compound, system, method, remark, result
an O vacancy in amorphous In-Ga-Zn oxide (In:Ga:Zn = 3:2:1), 174-atom sample no. 2, DFT-HSE06, a learned potential made the glass; not checked against measurements; the RPA puts such levels lower in energy; corrected for the glass's own relaxation, "(+2/0) charge transition level below the conduction band minimum, between the most stable site of each charge state 0.03 eV"
O at an interstitial site in amorphous Ga-Zn oxide (Ga:Zn = 2:1 at. ratio), "site relaxing to a peroxide at q = 0, first O: d(O–Ga) = 1.94, 1.96 Å, second O: d(O–Ga) = 1.89 Å, d(O–Zn) = 2.33 Å", HSE06 (relaxed in HSE06), "a learned potential made the glass; not checked against measurements, and a related check on crystals missed; the RPA puts such levels lower in energy; one site in one model", charge-state transition level (2−/0) under the CBM 1.71 eV
"hole-induced peroxide defect in amorphous In₂O₃ (self-trapped holes, net charge +2)", mean of sites at the valence band edge, DFT-HSE06, "a learned potential made the glass; not checked against measurements, and a related check on crystals missed", charge-state transition level (0/2+) under the CBM 1.02 eV; charge-state transition level (0/2+) referenced to the VBM 0.97 eV
O at an interstitial site in amorphous In-Ga oxide (In:Ga = 1:2 at. ratio), "at a site where it rests at charge 0 as a peroxide ion, with O bonded to Ga at 1.82 Å, and O bonded to Ga at 1.81 Å, Ga at 2.22 Å", DFT-HSE06, "a learned potential made the glass; not checked against measurements, and a related check on crystals missed; a single hole may be bound too weakly; one site in one model; includes a lasting rearrangement of the glass; a lower form of another sort isn't counted", charge-state transition level (1−/0) under the CBM 0.75 eV; charge-state transition level (2−/1−) under the CBM 2.20 eV; charge-state transition level (1−/0) referenced to the VBM 2.11 eV; charge-state transition level (2−/1−) referenced to the VBM 0.66 eV
F on O's site in amorphous In-Ga-Zn oxide (In:Ga:Zn = 1:1:4), "at an O site originally bonded to Ga at 1.84 Å, Zn at 1.99 Å, In at 2.18 Å, Zn at 2.25 Å", DFT-r2SCAN, a learned potential made the glass; not checked against measurements; one site in one model; in a larger cell the conduction band may take its electrons, charge-state transition level (1−/1+) under the CBM -0.48 eV
interstitial O₂ in amorphous In-Zn-O (In:Zn = 5:1), "at a site beside a void where it rests at charge 0 as a triplet O2 molecule, with O bonded to In at 2.65 Å, and O bonded to In at 2.54 Å", DFT-HSE06, "a learned potential made the glass; not checked against measurements, and a related check on crystals missed; one site in one model", charge-state transition level (2−/0) under the CBM 0.21 eV; charge-state transition level (1−/0) under the CBM 0.75 eV; charge-state transition level (2−/1−) under the CBM -0.34 eV
interstitial O₂ in amorphous In-Ga-O (In:Ga = 3:1), void-adjacent site whose q = 0 configuration is triplet O₂ with neither O metal-bound, HSE06 (relaxed in HSE06), "a learned potential made the glass; not checked against measurements, and a related check on crystals missed; one site in one model", charge-state transition level (2−/0) under the CBM 0.33 eV; charge-state transition level (1−/0) under the CBM 0.21 eV; charge-state transition level (2−/1−) under the CBM 0.45 eV
self-trapped holes (a peroxide at charge +2) in amorphous InGaZnO4 of low density (4.75 g/cm³), "on atoms within a few Å of an O site at the top of the valence band, originally bonded to Ga at 1.85 Å, Zn at 1.99 Å, In at 2.07 Å", DD-PBE0, "a learned potential made the glass; not checked against measurements, and a related check on crystals missed; one site in one model", charge-state transition level (0/2+) under the CBM 2.53 eV; charge-state transition level (0/2+) referenced to the VBM 1.25 eV